* amorphous In2O3, In atom (bonded to 6 O at 2.06 to 2.51 Å), defect-free, quenched sample 6: LAK on r2SCAN geometries (remark: such values missed their lab check, which had only other elements; a learned potential made the glass; the sign means little, as η is near 1) quadrupole coupling C_Q of ¹¹⁵In -237 MHz
* a-InGaO (In:Ga = 3:1), In atom (bonded to 5 O at 2.01 to 2.24 Å), sample 7, generated by quenching, no defect introduced: r2SCAN with semicore states (remark: such values missed their lab check, which had only other elements; a learned potential made the glass; the sign means little, as η is near 1) quadrupole coupling C_Q of ¹¹⁵In 292 MHz
* a-InZnO (In:Zn = 2:1), In atom (bonded to 5 O; to 6 O without the defect; 2.51 Å from the defect) at an O vacancy (charge +2; the missing O was bonded to 4 In and 1 Zn; nearest metals Zn at 2.3 Å, In at 2.4 Å, In at 2.4 Å, In at 2.5 Å and In at 2.8 Å): HSE06 on r2SCAN geometries (remark: such values missed their lab check, which had only other elements; a learned potential made the glass; includes a lasting rearrangement of the glass) quadrupole coupling C_Q of ¹¹⁵In -314 MHz
* In-Ga-Zn oxide (amorphous, 3:1:1 metal atomic ratio), In atom (bonded to 6 O at 2.15 to 2.41 Å), sample 7, generated by quenching, no defect introduced: LAK on r2SCAN geometries (remark: such values missed their lab check, which had only other elements; a learned potential made the glass) quadrupole coupling C_Q of ¹¹⁵In 188 MHz
* a-InZnO (In:Zn = 5:1), In atom (bonded to 5 O at 2.09 to 2.39 Å), sample 3, generated by quenching, no defect introduced: r2SCAN with semicore states (remark: such values missed their lab check, which had only other elements; a learned potential made the glass) quadrupole coupling C_Q of ¹¹⁵In -105 MHz
* a-InGaO (In:Ga = 2:1), In atom (bonded to 5 O; to 6 O without the defect; 2.62 Å from the defect) at an O vacancy holding one H (charge +1; as H on metal; the missing O was bonded to 1 In and 2 Ga; nearest metals Ga at 1.8 Å, Ga at 2.0 Å, In at 2.6 Å, In at 3.3 Å and In at 3.3 Å): LAK on r2SCAN geometries (remark: such values missed their lab check, which had only other elements; a learned potential made the glass) quadrupole coupling C_Q of ¹¹⁵In 161 MHz
* In-Ga-Zn oxide (amorphous, 2:1:3 metal atomic ratio), In atom (bonded to 6 O; 3.97 Å from the defect) at interstitial H (charge -1; as H on metal; nearest metals Zn at 1.7 Å, Ga at 1.8 Å, In at 2.6 Å, Ga at 3.0 Å and Zn at 3.0 Å): DFT-r2SCAN (remark: such values missed their lab check, which had only other elements; a learned potential made the glass; usually not the lowest form at this charge; the sign means little, as η is near 1) quadrupole coupling C_Q of ¹¹⁵In 136 MHz, field-gradient asymmetry η 0.91
* a-InGaO (In:Ga = 1:1), In atom (bonded to 5 O at 2.09 to 2.16 Å), sample 8, generated by quenching, no defect introduced: r2SCAN with semicore states (remark: such values missed their lab check, which had only other elements; a learned potential made the glass) quadrupole coupling C_Q of ¹¹⁵In 163 MHz